Simulation summary

Within HSE06, GeSiF8 [I41/a] is found to have a calculated least direct gap of 8.66 eV.

tetragonal PdBF5 [P4/n] was studied in r2SCAN, where its calculated band gap equals 1.53 eV.

KScO2 [R-3m] was studied in HSE06, where its calculated least direct gap equals 5.90 eV, its density equals 3.52 g/cm³ and its energy above competing phases equals -94 meV/atom. Measurements on it find a density of 3.46 g/cm³ (α-NaFeO2 type, powder).

Within r2SCAN+rVV10, RbTlPbO2 [P21/c] is found to have a shear modulus of 16 GPa and a Young's modulus of 42 GPa.

Within r2SCAN, orthorhombic ZnPtMn3 [P2_12_12_1] is found to have a net magnetic moment of 0.00 μB per atom.

Within r2SCAN+D3, triclinic V3MgO6 [P-1] (remark: the magnetic order is undecided) is found to have a largest atomic moment of 1.32 μB, a magnetisation of 0.00 T, a size of the spin polarisation at Fermi level of 0.0 % and a lead of parallel spins over the best other order of -3 meV per magnetic atom.

NaZnAs [P-6m2] was studied in HSE06, where its calculated band gap equals 0.76 eV.

Within r2SCAN, orthorhombic EuB2O3F2 [Pmn2_1] is found to have a formation energy of -3.06 eV per atom.

tetragonal Al2Au2Eu [I4/mmm] was studied in r2SCAN, where its formation energy equals -0.65 eV per atom.

Within r2SCAN, cubic TlCs3ICl5 [F-43m] is found to have a calculated least direct gap of 1.97 eV.

Within r2SCAN, monoclinic TiUO4 [C2/c] is found to have a volume of 12.1 Å³ per atom.

FeSbF6 [R-3] was studied in r2SCAN+U, where its largest atomic moment equals 4.08 μB, its magnetisation equals 0.00 T and its lead of parallel spins over the best other order equals -15 meV per magnetic atom.

Within r2SCAN+rVV10, cubic AgLi2Sb [Fm-3m] is found to have a calculated band gap of 0.00 eV.

monoclinic AlInTe3 [Cm] was studied in r2SCAN, where its volume equals 39.7 Å³ per atom.

Within PBE, cubic CrTaNaH6 [F-43m] is found to have a volume of 7.3 Å³ per atom.

orthorhombic Na3ZnO5P [Pna2_1] was studied in r2SCAN, of the electrons alone, at long wavelengths, where its refractive index equals 1.581 and its birefringence equals 0.027.

GeH4 [P212121] was studied in r2SCAN+rVV10, where its formation energy equals 0.10 eV per atom.

monoclinic Zr2Sc3Na5Se10 [C2/m] (without spin polarization) was studied in r2SCAN+rVV10, where its volume equals 22.4 Å³ per atom.

Within HSE06, LaHfN3 [Pmmn] is found to have a calculated least direct gap of 1.89 eV and a density of 8.24 g/cm³.

Within HSE06, monoclinic Y3N2Br3 [C2/m] is found to have a net magnetic moment of 0.00 μB per atom.

Within r2SCAN, hexagonal MnTiP [P-62m] (without spin polarization) is found to have a shear modulus of 130 GPa and a Young's modulus of 326 GPa.

Within r2SCAN+rVV10, triclinic Ag2SbAsS4 [P1] is found to have a net magnetic moment of 0.00 μB per atom.

Within a study of an altermagnet's splitting in HSE06 (with r2SCAN's k-mesh correction), tetragonal Mn2NaSbPo [I4_1md] (remark: from a coarse k-mesh) is found to have a mean altermagnetic splitting in HSE06 of 0.187 eV.

monoclinic VCrO4 [C2] was studied in r2SCAN, where its calculated least direct gap equals 0.65 eV.